[r2SCAN molecular dynamics] SiC in P63mc, recoiling C atom, 4H polytype, on one of the polytype's inequivalent sites, bonded to 4 Si, 192-atom cell at 0 K, kicked about 3° off [11-20], 36° from pointing at a bonded neighbour, on a line that passes 0.2 Å from the C atom 3.1 Å ahead, one trajectory after a recoil of 20.6 eV: distance between the recoiling atom and its original site 2.47 fs into the recoil = 0.44 angstrom, distance between the recoiling atom and its original site 3.72 fs into the recoil = 0.64 angstrom, distance between the recoiling atom and its original site 5.03 fs into the recoil = 0.83 angstrom, distance between the recoiling atom and its original site 7.22 fs into the recoil = 1.09 angstrom, distance between the recoiling atom and its original site 10.72 fs into the recoil = 1.45 angstrom, distance between the recoiling atom and its original site 16.62 fs into the recoil = 1.95 angstrom
[r2SCAN molecular dynamics] cubic Si in Fd-3m, Si primary knock-on atom (PKA), individual trajectory, 144-atom cell, T = 0 K, struck atom bound to 4 Si atoms and given 11.9 eV of kinetic energy, directed about 3° from [311] and 32° from the direction of a bonding partner, Si atom 2.0 Å forward along the recoil axis at a lateral offset of 1.2 Å: distance between the recoiling atom and its original site 3.76 fs into the recoil = 0.34 angstrom, distance between the recoiling atom and its original site 5.05 fs into the recoil = 0.45 angstrom, distance between the recoiling atom and its original site 7.79 fs into the recoil = 0.67 angstrom, distance between the recoiling atom and its original site 10.92 fs into the recoil = 0.88 angstrom, distance between the recoiling atom and its original site 16.87 fs into the recoil = 1.18 angstrom, distance between the recoiling atom and its original site 25.93 fs into the recoil = 1.51 angstrom
[r2SCAN molecular dynamics] hexagonal AlN in P63mc, Al primary knock-on atom (PKA), wurtzite structure, bonded to 4 N, 192-atom cell at 0 K, kicked along [0.78 0.11 -0.89 -1], 52° from pointing at a bonded neighbour, on a line that passes 1.0 Å from the Al atom 4.2 Å ahead, one trajectory after a recoil of 42.8 eV: distance between the recoiling atom and its original site 36.34 fs into the recoil = 3.70 angstrom, distance between the recoiling atom and its original site 55.46 fs into the recoil = 3.94 angstrom, distance between the recoiling atom and its original site 81.83 fs into the recoil = 4.25 angstrom, distance between the recoiling atom and its original site 121.96 fs into the recoil = 4.55 angstrom, distance between the recoiling atom and its original site 181.99 fs into the recoil = 4.18 angstrom, distance between the recoiling atom and its original site 270.5 fs into the recoil = 4.42 angstrom
[r2SCAN molecular dynamics] Si3N4, N primary knock-on atom (PKA), β-Si3N4, PKA on a threefold axis and bonded to 3 Si, 182-atom supercell, 0 K, recoil direction ~3° from [11-20], 22° from the direction to a bonded neighbor, impact parameter 0.2 Å with the N atom 4.8 Å ahead, single trajectory, PKA energy 32.6 eV: distance between the recoiling atom and its original site 2.66 fs into the recoil = 0.54 angstrom, distance between the recoiling atom and its original site 3.75 fs into the recoil = 0.72 angstrom, distance between the recoiling atom and its original site 5.65 fs into the recoil = 0.90 angstrom, distance between the recoiling atom and its original site 8.23 fs into the recoil = 1.06 angstrom, distance between the recoiling atom and its original site 11.82 fs into the recoil = 1.30 angstrom, distance between the recoiling atom and its original site 18.07 fs into the recoil = 1.83 angstrom
[r2SCAN molecular dynamics] cubic Ge in Fd-3m, Ge primary knock-on atom (PKA), individual trajectory, 144-atom cell, T = 0 K, struck atom bound to 4 Ge atoms and given 11.9 eV of kinetic energy, directed about 3° from [111] and 3° from the direction of a bonding partner, Ge atom 2.5 Å forward along the recoil axis at a lateral offset of 0.1 Å: distance between the recoiling atom and its original site 59.36 fs into the recoil = 0.60 angstrom, distance between the recoiling atom and its original site 89.69 fs into the recoil = 0.24 angstrom, distance between the recoiling atom and its original site 136.51 fs into the recoil = 0.19 angstrom, distance between the recoiling atom and its original site 204.01 fs into the recoil = 0.37 angstrom, distance between the recoiling atom and its original site 301.51 fs into the recoil = 0.43 angstrom, distance between the recoiling atom and its original site 444.01 fs into the recoil = 0.53 angstrom
[r2SCAN molecular dynamics] Si2N2O, O primary knock-on atom (PKA), single 13.1 eV recoil event, 200-atom sinoite supercell with a > b > c at 0 K, struck atom 2-fold coordinated by Si, momentum tilted approx. 3° from [0-10], at 100° to the direction of a bonded atom: distance between the recoiling atom and its original site 2.68 fs into the recoil = 0.34 angstrom, distance between the recoiling atom and its original site 4.48 fs into the recoil = 0.55 angstrom, distance between the recoiling atom and its original site 6.29 fs into the recoil = 0.76 angstrom, distance between the recoiling atom and its original site 8.17 fs into the recoil = 0.97 angstrom, distance between the recoiling atom and its original site 12.26 fs into the recoil = 1.36 angstrom, distance between the recoiling atom and its original site 18.45 fs into the recoil = 1.82 angstrom
[r2SCAN molecular dynamics] SiO2, O primary knock-on atom (PKA), α-quartz prototype, PKA CN = 2 (Si), N = 180 atoms, T = 0 K, v0 along [-0.02 0.02 0.01 -1], 43° to a PKA→neighbor bond, impact parameter b = 1.1 Å for Si 1.2 Å downrange, E_PKA = 22.6 eV, single run: distance between the recoiling atom and its original site 27.8 fs into the recoil = 2.91 angstrom, distance between the recoiling atom and its original site 41.33 fs into the recoil = 3.51 angstrom, distance between the recoiling atom and its original site 64.57 fs into the recoil = 3.80 angstrom, distance between the recoiling atom and its original site 93.65 fs into the recoil = 3.70 angstrom, distance between the recoiling atom and its original site 141.48 fs into the recoil = 3.80 angstrom, distance between the recoiling atom and its original site 208.79 fs into the recoil = 3.92 angstrom